Calculated properties

compound & system & functional & remark & log10[k(800 °C)/s⁻¹], starting from the adsorbed state & log10[k(1000 °C)/s⁻¹], starting from the adsorbed state \\
\hline
otherwise hydrogen-covered Si$_{0.75}$Ge$_{0.25}$(001)-(2×1) surface & reaction SiHCl3(g) → SiHCl2* + Cl* (dissociative adsorption) at the two atoms of one dimer (bare Si and bare Si), cell cross-section 2.41 nm² parallel to the surface & transition-state theory on HSE06-D3(BJ)//r2SCAN+rVV10 with a ωB97M-V cluster correction & r2SCAN+rVV10 missed its lab check on barriers; one random arrangement of the alloy & 10.8 & 11.0 \\